Calculations on the Σ3 (112)[1-10] symmetric tilt grain boundary in fcc Au with r²SCAN (remark: not checked against measurements) yield a W$_{sep}$ referenced to bulk-cut surfaces after relaxation of 1.79 J/m^2 and a perfect-crystal cleavage energy for the planes of the boundary of 1.99 J/m^2. Calculations on the Σ7 (41-50) twin boundary in WC-type MoP with r²SCAN (remark: not checked against measurements) yield a W$_{sep}$ referenced to bulk-cut surfaces after relaxation of 3.88 J/m^2 and a perfect-crystal cleavage energy for the planes of the boundary of 5.08 J/m^2. Calculations on the Σ27 (552)[1-10] symmetric tilt grain boundary in bcc Fe with r²SCAN (remark: not checked against measurements; r2SCAN probably overstates its magnetism) yield a W$_{sep}$ referenced to bulk-cut surfaces after relaxation of 3.90 J/m^2. Calculations on [1$\bar{1}$00]-tilt (22$\bar{4}$5) symmetric grain boundary in hexagonal close-packed zirconium with r²SCAN (remark: not checked against measurements; r2SCAN puts another bulk phase lower; may depend on the cell's size; the boundary is a wide layer) yield a W$_{sep}$ referenced to bulk-cut surfaces after relaxation of 3.19 J/m^2. Calculations on the [$\bar{1}$11] symmetric tilt grain boundary Σ19(532) in bcc tantalum with r²SCAN (remark: not checked against measurements; may depend on the cell's size) yield a W$_{sep}$ referenced to bulk-cut surfaces after relaxation of 4.73 J/m^2. With r²SCAN, we obtain for the (-103) twin boundary in monoclinic HfO2 (remark: not checked against measurements; a lower structure may exist; may depend on the cell's size) a W$_{sep}$ referenced to bulk-cut surfaces after relaxation of 3.12 J/m^2. With r²SCAN, we obtain for the Σ5 (740)/(810)[001] asymmetric tilt grain boundary in fcc Al (remark: not checked against measurements) a W$_{sep}$ referenced to bulk-cut surfaces after relaxation of 1.60 J/m^2 and a perfect-crystal cleavage energy for the planes of the boundary of 2.27 J/m^2. With r²SCAN, we obtain for the [1$\bar{1}$0] asymmetric tilt Σ3 (331)/(5 5 11) GB of Si (diamond structure) (remark: not checked against measurements) a W$_{sep}$ referenced to bulk-cut surfaces after relaxation of 3.01 J/m^2 and a perfect-crystal cleavage energy for the planes of the boundary of 3.42 J/m^2. With r²SCAN, we obtain for the Σ3 (33-1)/(1 1 13)[1-10] asymmetric tilt grain boundary in fcc Rh (remark: not checked against measurements) a W$_{sep}$ referenced to bulk-cut surfaces after relaxation of 4.17 J/m^2 and a perfect-crystal cleavage energy for the planes of the boundary of 5.28 J/m^2. With r²SCAN, we obtain for the (41$\bar{5}$2) TB in WC-type TaN (remark: not checked against measurements; a lower structure may exist) a W$_{sep}$ referenced to bulk-cut surfaces after relaxation of 3.29 J/m^2. With r²SCAN, we obtain for the (21-31) twin boundary in hcp Re (remark: not checked against measurements) a W$_{sep}$ referenced to bulk-cut surfaces after relaxation of 5.43 J/m^2 and a perfect-crystal cleavage energy for the planes of the boundary of 7.10 J/m^2. Calculations on the Σ21 (4-21)[11-2] symmetric tilt grain boundary in fcc Ag with r²SCAN (remark: not checked against measurements) yield a W$_{sep}$ referenced to bulk-cut surfaces after relaxation of 1.69 J/m^2 and a perfect-crystal cleavage energy for the planes of the boundary of 2.19 J/m^2. Calculations on the Σ11 (113) twin boundary in B20 CoSi with r²SCAN (remark: not checked against measurements; r2SCAN probably overstates its magnetism) yield a W$_{sep}$ referenced to bulk-cut surfaces after relaxation of 3.36 J/m^2. Calculations on the Σ15 (5-12)[11-2] symmetric tilt grain boundary in bcc Nb with r²SCAN (remark: not checked against measurements) yield a W$_{sep}$ referenced to bulk-cut surfaces after relaxation of 3.76 J/m^2 and a perfect-crystal cleavage energy for the planes of the boundary of 5.01 J/m^2. Calculations on [1$\bar{2}$10]-tilt (10$\bar{1}$3) symmetric grain boundary in hexagonal close-packed osmium with r²SCAN (remark: not checked against measurements) yield a W$_{sep}$ referenced to bulk-cut surfaces after relaxation of 6.90 J/m^2 and a perfect-crystal cleavage energy for the planes of the boundary of 7.84 J/m^2. With r²SCAN, we obtain for the Σ7 (111) twist grain boundary in fluorite CoSi2 (remark: not checked against measurements; may include another fault beside the boundary; a lower structure may exist) a W$_{sep}$ referenced to bulk-cut surfaces after relaxation of 2.16 J/m^2. Calculations on the Σ9 (110) twist grain boundary in bcc W with r²SCAN (remark: not checked against measurements) yield a W$_{sep}$ referenced to bulk-cut surfaces after relaxation of 5.46 J/m^2 and a perfect-crystal cleavage energy for the planes of the boundary of 7.06 J/m^2. With r²SCAN, we obtain for the Σ27 (115)[1-10] symmetric tilt grain boundary in rock-salt TaC (remark: not checked against measurements) a W$_{sep}$ referenced to bulk-cut surfaces after relaxation of 2.89 J/m^2 and a perfect-crystal cleavage energy for the planes of the boundary of 4.98 J/m^2. With r²SCAN, we obtain for the WC(40$\bar{4}$1) twin GB (WC prototype) (remark: not checked against measurements; a lower structure may exist) a W$_{sep}$ referenced to bulk-cut surfaces after relaxation of 4.74 J/m^2. With r²SCAN, we obtain for the (11-25)[1-100] symmetric tilt grain boundary in hcp Ti (remark: not checked against measurements; r2SCAN puts another bulk phase lower; a lower structure may exist; may depend on the cell's size; the boundary is a wide layer) a W$_{sep}$ referenced to bulk-cut surfaces after relaxation of 3.67 J/m^2. Calculations on the Σ21 (4-21)[11-2] symmetric tilt grain boundary in rock-salt ZrN with r²SCAN (remark: not checked against measurements) yield a W$_{sep}$ referenced to bulk-cut surfaces after relaxation of 2.64 J/m^2 and a perfect-crystal cleavage energy for the planes of the boundary of 4.78 J/m^2. With r²SCAN, we obtain for the (311) twin boundary in β-Sn (remark: not checked against measurements; r2SCAN puts another bulk phase lower; may depend on the cell's size; the boundary is a wide layer) a W$_{sep}$ referenced to bulk-cut surfaces after relaxation of 0.65 J/m^2. Calculations on the Σ5 (430)/(100)[001] asymmetric tilt grain boundary in diamond-cubic C with r²SCAN (remark: not checked against measurements) yield a W$_{sep}$ referenced to bulk-cut surfaces after relaxation of 11.63 J/m^2 and a perfect-crystal cleavage energy for the planes of the boundary of 14.62 J/m^2. With r²SCAN, we obtain for the (32$\bar{5}$1) twin boundary in Mg-type Hf (remark: not checked against measurements) a W$_{sep}$ referenced to bulk-cut surfaces after relaxation of 3.18 J/m^2 and a perfect-crystal cleavage energy for the planes of the boundary of 4.08 J/m^2. With r²SCAN, we obtain for the Σ27 (115)[1-10] symmetric tilt grain boundary in rock-salt TiN (remark: not checked against measurements) a W$_{sep}$ referenced to bulk-cut surfaces after relaxation of 1.94 J/m^2 and a perfect-crystal cleavage energy for the planes of the boundary of 4.43 J/m^2. Calculations on the Σ83 (119)[1-10] symmetric tilt grain boundary in rock-salt HfN with r²SCAN (remark: not checked against measurements; may depend on the cell's size) yield a W$_{sep}$ referenced to bulk-cut surfaces after relaxation of 1.95 J/m^2. With r²SCAN, we obtain for the Σ5 (670)//(9$\bar{2}$0) asymmetric [001] tilt boundary in fcc Ir (remark: not checked against measurements) a W$_{sep}$ referenced to bulk-cut surfaces after relaxation of 4.70 J/m^2 and a perfect-crystal cleavage energy for the planes of the boundary of 6.52 J/m^2. Calculations on the (301)[010] symmetric tilt grain boundary in rutile SnO2 with r²SCAN (remark: not checked against measurements) yield a W$_{sep}$ referenced to bulk-cut surfaces after relaxation of 3.06 J/m^2 and a perfect-crystal cleavage energy for the planes of the boundary of 3.43 J/m^2. With r²SCAN, we obtain for the (311) twin boundary in rutile TiO2 (remark: not checked against measurements; may depend on the cell's size) a W$_{sep}$ referenced to bulk-cut surfaces after relaxation of 1.78 J/m^2. Calculations on the Σ19 (532)[-111] symmetric tilt grain boundary in rock-salt MgO with r²SCAN (remark: not checked against measurements) yield a W$_{sep}$ referenced to bulk-cut surfaces after relaxation of 3.41 J/m^2 and a perfect-crystal cleavage energy for the planes of the boundary of 6.09 J/m^2.